- Sn₂Ge₅ [Cm], As dopant on a Ge site (AsGe) (site 3 of 10), substituted fraction x = 1/30: r2SCAN+SOC electronic DOS in a window of about ±0.4 eV centered on the Fermi energy 0.118 states/eV per atom